DFT results

Q: What does PBEsol ΔSCF on r2SCAN+rVV10 geometries give for a Sn atom (bonded to 4 N) of intact adsorbed Sn(NMe2)4 on (2×1)-reconstructed Si(100) surface with each dimer atom capped by one F (coverage 0.85 per nm²) (remark: its lab check passed, but had no case like this; its calibration, in a metal, may not carry over; at best metastable, as a reacted form is lower; less sure, as electrons probably drifted into a level that the hole pulls down)?
A: The EB(Sn 3d5/2) (adsorbate-free surface E_vac = 0, calibrated to one experimental line) is 492.59 eV.